Calculated properties

## triclinic Li6Mg6In6Te17Se (P1)
r2SCAN meta-GGA results
density: 4.33 g/cm³
energy above competing phases: 28 meV/atom
cohesive energy: 2.96 eV/atom

## cubic Hf2GeN4 (Fd-3m)
DFT (PBEsol) results
density: 9.55 g/cm³
energy above competing phases: 115 meV/atom
states at Fermi level: 0.13 per eV per atom

## triclinic Ca12Ga8Al3Si12AsN36 (P1)
r2SCAN meta-GGA results
density: 3.90 g/cm³
energy above competing phases: 37 meV/atom
cohesive energy: 5.24 eV/atom

## triclinic Al5O6(AsO4) (P1)
r2SCAN meta-GGA results
density: 3.97 g/cm³
energy above competing phases: 29 meV/atom
cohesive energy: 5.93 eV/atom

## hexagonal CsMoSb (P6_3/m)
r2SCAN+rVV10 results
density: 5.47 g/cm³
energy above competing phases: 176 meV/atom
cohesive energy: 3.43 eV/atom

## tetragonal Hf2MnCo5B2 (P4/mbm)
r2SCAN meta-GGA results
density: 10.66 g/cm³
energy above competing phases: 0 meV/atom
cohesive energy: 5.67 eV/atom
states at Fermi level: 0.27 per eV per atom

## hexagonal Cs2Sc6Te9 (P-62m)
r2SCAN+rVV10 results
density: 4.94 g/cm³
energy above competing phases: 14 meV/atom
cohesive energy: 4.36 eV/atom
states at Fermi level: 0.40 per eV per atom

## trigonal NaLiCd2Al2F12 (P312)
r2SCAN+rVV10 results
density: 4.19 g/cm³
cohesive energy: 4.56 eV/atom

## tetragonal Sr3Al2O6 (I4/mmm)
r2SCAN meta-GGA results
density: 4.83 g/cm³
energy above competing phases: 43 meV/atom
cohesive energy: 5.86 eV/atom

## hexagonal Pt2B (P6_3/mmc)
r2SCAN meta-GGA results
density: 17.36 g/cm³
cohesive energy: 6.04 eV/atom
states at Fermi level: 0.602 per eV per atom

## LiSr3AlAs2Se2 (P2/m)
r2SCAN meta-GGA results
density: 4.23 g/cm³
energy above competing phases: 7 meV/atom
cohesive energy: 4.01 eV/atom

## rhombohedral Ba4Ag3Si20 (R3c)
r2SCAN meta-GGA results
density: 4.13 g/cm³
energy above competing phases: 39 meV/atom
cohesive energy: 4.27 eV/atom
states at Fermi level: 0.28 per eV per atom